Computed values

DFT (r2SCAN) gives a Si dangling bond (backed by two Si and one O) with P in place of the Si near the interface of HfSiO4 on Si(001) (0.6 Å into the Si from interface 2, the lower (001) face of Si against HfSiO4) (remark: one site in one model; shallow levels aren't counted) a thermodynamically stable charge state across the entire band gap of Si of 0.00 e. DFT (r2SCAN) predicts that a Si dangling bond (backed by two O and one Si) with As in place of the Si near the interface of SiO2 on Si(001) (model 2) (0.9 Å into the amorphous SiO2 from interface 1) (remark: one site in one model; shallow levels aren't counted) has a thermodynamically stable charge state across the entire band gap of Si of 0.00 e. hybrid DFT (HSE06) predicts that a silicon vacancy (V_Si) in the vicinity of the Si(001)-Si4O5N2 interface (Δz = 5.1 Å into Si from interface 1, site with coordination 4 (all Si)) (remark: one site in one model; shallow levels aren't counted; a nearby site is lower; a lower state of another sort isn't counted) has a thermodynamically stable charge state across the entire band gap of Si of 0.00 e.